{"compound": "AuPd6Fe2", "space_group": "Fmmm", "system": "Pd_{Fe}^{0}, 27-atom cell", "method": "r²SCAN+rVV10", "density of states within about 0.4 eV of the Fermi energy [states/eV per atom]": 0.683, "near-E_F spin polarization [%]": -47.78, "max. atomic spin moment m_s [μ_B]": 3.561}
{"compound": "Mo5WN3", "space_group": "P3m1", "system": "V_{N}^{0} (site 3 of 3), 36-atom cell", "method": "BEEF-vdW", "density of states within about 0.4 eV of the Fermi energy [states/eV per atom]": 0.647}
{"compound": "AlCuNiZr", "space_group": "P-3m1", "system": "Cd_{Al} (next to 6 Ni), 1 in 8", "method": "HSE03", "density of states within about 0.4 eV of the Fermi energy [states/eV per atom]": 0.476}
{"compound": "Ca3PtGa3Sn2", "space_group": "P31m", "method": "HSE", "density of states within about 0.4 eV of the Fermi energy [states/eV per atom]": 0.299}
{"compound": "AlNiHf4", "space_group": "P4/mcc", "system": "V_{Hf}^{0}, 24-atom cell", "method": "r²SCAN+rVV10", "density of states within about 0.4 eV of the Fermi energy [states/eV per atom]": 0.964}
{"compound": "Sn6AsTe3S2", "space_group": "C2/m", "method": "GGA-PBEsol", "density of states within about 0.4 eV of the Fermi energy [states/eV per atom]": 0.331}
{"compound": "InPd2Th2", "space_group": "P4/mbm", "system": "V_{In}^{0}, 30-atom cell", "method": "HSE", "density of states within about 0.4 eV of the Fermi energy [states/eV per atom]": 0.582}
{"compound": "SnGeSe4", "system": "sheet", "method": "GGA-PBEsol", "density of states within about 0.4 eV of the Fermi energy [states/eV per atom]": 0.226}
{"compound": "NiRu2", "space_group": "Cmcm", "system": "Co_{Ni}, 1 in 12", "method": "GGA-PBEsol", "density of states within about 0.4 eV of the Fermi energy [states/eV per atom]": 1.081}
{"compound": "Ga3Ba4Ge", "space_group": "Pmm2", "method": "GGA-PBEsol", "density of states within about 0.4 eV of the Fermi energy [states/eV per atom]": 0.911}
{"compound": "A15 NiV3", "system": "Zr_{V}, 1 in 24", "method": "r²SCAN+SOC", "density of states within about 0.4 eV of the Fermi energy [states/eV per atom]": 1.214}
{"compound": "Hf8CN5", "space_group": "Cm", "method": "GGA-PBEsol", "density of states within about 0.4 eV of the Fermi energy [states/eV per atom]": 0.461}